Simulation summary

baddeleyite-type HfO$_{2}$, complex formed by a Hf vacancy defect and H at an interstitial site, total magnetization (μB): 1 for q = 0, 0 for q = -1
functional: DD-r2SCAN
remark: such values missed their lab check
relaxation energy (charge 0, from the geometry of charge -1): 1.52 eV
Huang Rhys factor (charge 0, from the geometry of charge -1): 44
effective phonon energy (charge 0, along the 0/-1 configuration coordinate): 31 meV
relaxation energy (charge -1, from the geometry of charge 0): 1.64 eV
Huang Rhys factor (charge -1, from the geometry of charge 0): 47
effective phonon energy (charge -1, along the 0/-1 configuration coordinate): 31 meV

α-Al$_{2}$O$_{3}$ in R$\bar{3}$c, Ag dopant on an Al site, total magnetization (μB): 1 for q = +1, 2 for q = 0
functional: DFT (r2SCAN)
remark: such values missed their lab check
relaxation energy (charge +1, from the geometry of charge 0): 0.83 eV
Huang Rhys factor (charge +1, from the geometry of charge 0): 12
effective phonon energy (charge +1, along the +1/0 configuration coordinate): 52 meV
relaxation energy (charge 0, from the geometry of charge +1): 1.00 eV
Huang Rhys factor (charge 0, from the geometry of charge +1): 14
effective phonon energy (charge 0, along the +1/0 configuration coordinate): 56 meV

m-ZrO$_{2}$, C at an interstitial site, μ$_{tot}$(q = -3) = 1 μB, μ$_{tot}$(q = -4) = 0 μB, q = -3 in a metastable atomic configuration
functional: DD-r2SCAN
remark: one charge is never the lowest (negative U); the same atoms are lower as another defect; such values missed their lab check
relaxation energy (charge -3, from the geometry of charge -4): 1.31 eV
Huang Rhys factor (charge -3, from the geometry of charge -4): 53
effective phonon energy (charge -3, along the -3/-4 configuration coordinate): 21 meV
relaxation energy (charge -4, from the geometry of charge -3): 1.36 eV
Huang Rhys factor (charge -4, from the geometry of charge -3): 50
effective phonon energy (charge -4, along the -3/-4 configuration coordinate): 23 meV

4H-SiC in P63mc, B on C's site next to Mg on Si's site, on the hexagonal site of C and the hexagonal site of Si, net spin 0 μB at charge +3 and 1 μB at charge +2, in a metastable form at charge +2
functional: HISS
remark: it has rearranged away from the named sites; the same atoms are lower as another defect; one charge is never the lowest (negative U); such values missed their lab check
relaxation energy (charge +3, from the geometry of charge +2): 0.57 eV
Huang Rhys factor (charge +3, from the geometry of charge +2): 11
effective phonon energy (charge +3, along the +3/+2 configuration coordinate): 47 meV
relaxation energy (charge +2, from the geometry of charge +3): 0.54 eV
Huang Rhys factor (charge +2, from the geometry of charge +3): 10
effective phonon energy (charge +2, along the +3/+2 configuration coordinate): 47 meV

α-quartz SiO2 in P3221, S on O's site next to Sn on Si's site, net spin 1 μB at charge +3 and 0 μB at charge +2, in a metastable form at charge +2
functional: DD-r2SCAN
remark: it has rearranged away from the named sites; one charge is never the lowest (negative U); an unsure charge correction; such values missed their lab check
relaxation energy (charge +3, from the geometry of charge +2): 1.68 eV
Huang Rhys factor (charge +3, from the geometry of charge +2): 65
effective phonon energy (charge +3, along the +3/+2 configuration coordinate): 22 meV
relaxation energy (charge +2, from the geometry of charge +3): 1.58 eV
Huang Rhys factor (charge +2, from the geometry of charge +3): 64
effective phonon energy (charge +2, along the +3/+2 configuration coordinate): 20 meV

wurtzite AlN in P63mc, interstitial O, net spin 1 μB at charge +1 and 0 μB at charge 0
functional: DFT (r2SCAN)
remark: the same atoms are lower as another defect; from an extrapolated curve; such values missed their lab check
relaxation energy (charge +1, from the geometry of charge 0): 1.17 eV
Huang Rhys factor (charge +1, from the geometry of charge 0): 27

c-Si, complex formed by a Se substitutional and Ni at an interstitial site, total magnetization (μB): 0 for q = +2, 1 for q = +1
functional: hybrid DFT (HSE06)
remark: such values missed their lab check
relaxation energy (charge +2, from the geometry of charge +1): 0.06 eV
Huang Rhys factor (charge +2, from the geometry of charge +1): 3.0
effective phonon energy (charge +2, along the +2/+1 configuration coordinate): 19 meV
relaxation energy (charge +1, from the geometry of charge +2): 0.05 eV
Huang Rhys factor (charge +1, from the geometry of charge +2): 3.3
effective phonon energy (charge +1, along the +2/+1 configuration coordinate): 16 meV

monoclinic InGaZnO$_{4}$ in P2/m, complex formed by a Hf dopant on an In site and the O self-interstitial, ordered-cation cell, In site, coordination number 6 (O), d$_{avg}$ = 2.19 Å, M = 0 μB (q = +1), M = 1 μB (q = 0), metastable at q = +1
functional: HISS
remark: a lower electronic state was found; one charge is never the lowest (negative U); from an extrapolated curve; such values missed their lab check
relaxation energy (charge 0, from the geometry of charge +1): 3.68 eV
Huang Rhys factor (charge 0, from the geometry of charge +1): 100